Calculated properties

Ir4P4Se3S (space group R3, no. 146) / PBEsol / volume 15.9 Å³/atom
ReCaF6 (space group R-3m, no. 166) / SevenNet-0 (machine-learned potential) (remark: doubtful: the cell is unstable against strain in DFT) / elastic constant C11 -375.1 GPa / elastic constant C12 543.6 GPa / elastic constant C13 44.07 GPa / elastic constant C33 88.12 GPa / elastic constant C44 -213.1 GPa
Zn4AuHf (space group P6/mmm, no. 191), ε = -2.4% along [0001], all other strain components zero / HSE06 / density of states within about 0.2 eV of the Fermi level 0.278 states/eV per atom
MgCdSc3Ag (space group I4/mmm), +1% biaxial strain in the (110) plane / r²SCAN / volume 21.7 Å³/atom
CoMn2VO6 (space group P1), on the lattice of CoMn2NbO6 / r²SCAN (remark: doubtful) / density of states within about 0.2 eV of the Fermi level 0.148 states/eV per atom / spin polarisation near the Fermi level -99.70 % / largest spin moment on one atom 3.978 μB
Li4Zn3 (space group R-3m), started as C2/m / WC / volume 13.8 Å³/atom
AgAlTe2 (space group Amm2) / MACE-MPA-0 (machine-learned potential) / transverse speed of sound in a polycrystal 1.319 km/s / elastic Debye temperature 139.4 K
In2CO (space group R-3m, no. 166) / r²SCAN / volume 14.8 Å³/atom
CuLi2SbS4 (space group Pc, no. 7), +2% (001) biaxial strain / r²SCAN / theoretical band gap 1.16 eV
BiLaS (space group P4/nmm, no. 129), -0.8% (001) biaxial strain / PET-OMat-S (machine-learned potential) / energy relative to the unstrained cell 2.048 meV/atom / mean in-plane stress, positive in tension -1.463 GPa
SiSeS (space group Pbcm), Pbcm order with 67% unlike pairs / HSE06+D3 / theoretical smallest direct gap 3.706 eV / energy relative to the Pbcm order with 33% unlike pairs 0.807 meV/atom
GaNi2Ti (space group P4/mmm, no. 123), +1.6% (001) biaxial strain / LAK / theoretical band gap 0.00 eV